First-principles data

| compound | symmetry | functional | calculated electronic band gap [eV] |
|---|---|---|---|
| Mg14ZnMnO16 | Pmmm | DFT-HSE06 | 3.9 |